PET-MAD-S 1.6 (machine-learned potential) run on YScAlN3 (P3m1, #156), (11-20) facet, 6.4 Å film finished: surface energy per unit area = 2.00 J m-2
PET-MAD-S 1.6 (machine-learned potential) run on MoN (P63/mmc, #194), (11-20) facet, 5.7 Å film finished: surface energy per unit area = 2.34 J m-2
PET-OMat-S (machine-learned potential) run on Na4SnS4 (P-421c, #114), (001) facet, 10.4 Å film finished: surface energy per unit area = 0.34 J m-2
PET-OMat-S (machine-learned potential) run on Ti2BC (P21/m, #11), (010) facet, 9.1 Å film finished: surface energy per unit area = 3.22 J m-2
SevenNet-l3i5 (machine-learned potential) run on wurtzite MgO, (10-10) facet, 8.6 Å film finished: surface energy per unit area = 1.23 J m-2 [experimental value: MgO (Fm-3m): mean surface energy 1 J/m² (298 K, in vacuum)]
PBEsol run on stishovite (SiO2) (P42/mnm, #136), (100) facet, 6.3 Å film finished: surface energy per unit area = 1.31 J m-2 [experimental value: SiO2 (amorphous): mean surface energy 0.26 J/m² (siloxane (Si-O-Si) surface)]
r2SCAN run on MoReS2Te2 (Imm2, #44), (110) facet, 15.1 Å film (remark: doubtful: it includes the strain energy of another functional's geometry) finished: surface energy per unit area = 0.44 J m-2
PBEsol run on TaRu3 (Pm-3m, #221), (111) facet, 8.9 Å film finished: surface energy per unit area = 2.63 J m-2
PBE run on NbVP2 (Imm2, #44), (010) facet, 8.2 Å film finished: surface energy per unit area = 2.63 J m-2
LDA run on Bi2O2Se (I4/mmm), (101) surface, 3.7 Å film (remark: doubtful: it includes the strain energy of another functional's geometry) finished: surface energy per unit area = 0.50 J m-2
PET-OMat-S (machine-learned potential) run on ZnHfSb2 (R3m), (11-20) surface, 9.0 Å film finished: surface energy per unit area = -0.31 J m-2
PET-MAD-S 1.6 (machine-learned potential) run on α-NaVO3 (C2/c), (001) surface, 11.1 Å film finished: surface energy per unit area = 0.56 J m-2
PBEsol run on In2Al3P5 (Imm2), (100) surface, 8.0 Å film finished: surface energy per unit area = 0.84 J m-2
PBE run on W3SiGe5 (Fmm2, #42), (010) facet, 14.1 Å film finished: surface energy per unit area = 1.61 J m-2
optB88-vdW run on BaAg2Ga (R-3m, #166), (11-20) facet, 4.6 Å film (remark: doubtful: it includes the strain energy of another functional's geometry) finished: surface energy per unit area = 0.78 J m-2
PBE run on Ca2AgZn (Amm2, #38), (010) facet, 8.1 Å film (remark: doubtful: it includes the strain energy of another functional's geometry) finished: surface energy per unit area = 0.89 J m-2